Computed values

amorphous InGaZnO4, O atom (bonded to 1 In, 1 Ga and 1 Zn; to 1 In, 1 Ga and 2 Zn without the defect; 3.54 Å from the defect) at interstitial H (charge -1; as a hydroxyl; nearest metals Ga at 2.3 Å, Ga at 2.4 Å, Ga at 2.7 Å, Zn at 2.7 Å and Zn at 2.7 Å)
functional: DFT-r2SCAN
remark: not checked against measurements; a learned potential made the glass; the structure isn't a minimum in HSE06; it may ionize in a larger cell; metals trap two of the electrons, and in HSE06 such forms are almost never as stable as charge +1; includes a lasting rearrangement of the glass; without the cell's charged background, about 0.2 eV higher per unit of positive charge; with the core hole its sign may differ
initial-state O 1s binding-energy shift (relative to its element's mean in the defect-free film): -0.09 eV
initial-state O 1s binding-energy shift (relative to the same atom without the defect): -0.32 eV